DFT results

[DFT (r2SCAN)] tetragonal Pt₄Ti₃ [I4/mmm] (remark: without LO-TO splitting): highest phonon wavenumber at q = 0 (without LO–TO splitting) = 276 cm⁻¹
[PET-MAD-S 1.6 (machine-learned potential)] cubic ThCdF₆ [Fm-3m], on the lattice of CaThF6 (remark: without LO-TO splitting): highest phonon wavenumber at q = 0 (without LO–TO splitting) = 597 cm⁻¹
[MACE-MPA-0 (machine-learned potential)] orthorhombic Ni₃Ba₂S₅ [Cmmm] (remark: without LO-TO splitting): highest phonon wavenumber at q = 0 (without LO–TO splitting) = 340 cm⁻¹
[hybrid DFT (HSE06)] LuCuNO [P4/mmm] (remark: without LO-TO splitting): highest phonon wavenumber at q = 0 (without LO–TO splitting) = 584 cm⁻¹
[DFT (r2SCAN)] cubic GaNiTa [F-43m], +2% biaxial strain in the (001) plane, other dimensions held (remark: without LO-TO splitting): highest phonon wavenumber at q = 0 (without LO–TO splitting) = 256 cm⁻¹
[HISS] Ag2CdI4 [I-42m], -1.2% biaxial strain in the (100) plane (remark: without LO-TO splitting): highest phonon wavenumber at q = 0 (without LO–TO splitting) = 146 cm⁻¹
[MACE-MPA-0 (machine-learned potential)] rhombohedral Zn₂HgCdS₄ [R3m] (remark: without LO-TO splitting): highest phonon wavenumber at q = 0 (without LO–TO splitting) = 310 cm⁻¹
[DFT (r2SCAN)] L12 Fe3Ga [Pm-3m], +4.5% shear strain between [001] and [110] (remark: without LO-TO splitting): highest phonon wavenumber at q = 0 (without LO–TO splitting) = 314 cm⁻¹
[hybrid DFT (HSE06)] CdZn4Se2Te3 [R3m], -2% uniaxial strain along [1-100] (remark: without LO-TO splitting): highest phonon wavenumber at q = 0 (without LO–TO splitting) = 224 cm⁻¹
[DFT-PBEsol] tetragonal GaVZr [I4/mmm], on the lattice of ZrVSn (remark: without LO-TO splitting): highest phonon wavenumber at q = 0 (without LO–TO splitting) = 213 cm⁻¹
[DFT-PBEsol] rhombohedral RbCsS [R-3m] (remark: without LO-TO splitting): highest phonon wavenumber at q = 0 (without LO–TO splitting) = 171 cm⁻¹
[hybrid DFT (HSE06)] orthorhombic Zn₄ScCa [Pmmm], -2% biaxial strain in the (001) plane (remark: without LO-TO splitting): highest phonon wavenumber at q = 0 (without LO–TO splitting) = 240 cm⁻¹